Computed values

Formula	Case	Method	Remark	Si 2p BE shift vs. the same atom without the defect [eV]
SiO2 on 4H-SiC(11-20)	Si atom (bonded to 2 O at 1.60 to 1.90 Å, 1 C at 1.90 Å and 1 Si at 2.44 Å; 1.6 Å from the defect's centre; 0.6 Å into the amorphous SiO2 from the interface) at an O vacancy with added H (charge +1; 0.7 Å into the amorphous SiO2 from the interface) in a stack	r2SCAN ΔSCF on HSE06 geometries	atoms' shifts narrowly missed their lab check; one small model of the interface; the passivant doesn't stay bonded at the defect; the frozen core made Si's shifts 12% too large in test molecules	0.54